Simulation summary

Within PBEsol, V_N^{0} (site 4 of 4) in Al3GaN4 [P3m1, trigonal] (32-atom simulation cell) (remark: doubtful) is found to have a total magnetic moment per cell of 0.184 μB and a maximum local spin moment of 0.011 μB.

A (110) slab of MgMo4Ir5 [P4/mmm, tetragonal] (7.8 Å thick) was studied in r2SCAN, where its surface energy per unit area equals 3.07 J m⁻².

Within N12, Hf3RhCo2 [P4/mmm, tetragonal] is found to have an electronic DOS in a window of about ±0.2 eV centered on the Fermi energy of 1.072 states/eV per atom, a degree of spin polarisation around E_F of -14.07 % and a maximum local spin moment of 0.717 μB.

P_N in Ti6CN2 [P42/mnm, tetragonal] (sublattice concentration 1/8) was studied in r2SCAN, where its ΔE_sub equals 2.98 eV.